Calculated properties

We ran r²SCAN+rVV10 on the reaction O-VO(OiPr)2* → O-VHO(OiPr)* + Me2C=O (β-hydride elimination; following O-H* + VO(OiPr)3 → O-VO(OiPr)2* + iPrOH; the grafted V is bonded to one O of the surface) on OH-terminated α-cristobalite SiO2(101), 4.9 single SiOH/nm² (1.63 nm² cell) and found that its Bader charge on the reacting V atom in the transition state is 2.15 e, its Bader charge on the reacting C atom in the transition state is 0.96 e, its Bader charge on the reacting O atom in the transition state is -1.25 e and its Bader charge on the reacting H atom in the transition state is -0.37 e.